H interstitial at the perfect screw (0°) dislocation in ZnTe (F-43m) (Burgers vector 1/2⟨110⟩, line along ⟨110⟩, lowest-energy core found, one defect per 17.3 Å of dislocation line) was studied in r²SCAN, where its dNN(H) at the dislocation core, q = -1 equals 1.65 Å, its Löwdin charge on H at the dislocation core in charge state -1 equals -0.63 e, its distance from the dislocation core center to the most stable site, q = -1 equals 1.6 Å and its excess Voronoi cell volume in the defect-free core at its preferred segregation site (charge state -1) equals 5.9 %.